the gas-phase dissociative electron attachment e⁻ + BH(OMe)2 → B(OMe)2⁻ + H by r²SCAN-D4//ωB97X-D3(BJ) (remark: not checked against measurements) -> thermochemical threshold energy at 0 K 4.06 eV
process HSCH2CH2SH(g) + e⁻ → HSCHCH2SH⁺(g, rearranged) + H(g) + 2e⁻, parent molecule: 1,2-ethanedithiol by r²SCAN-D4//ωB97X-D3(BJ) (remark: not checked against measurements) -> thermochemical threshold energy at 0 K 10.65 eV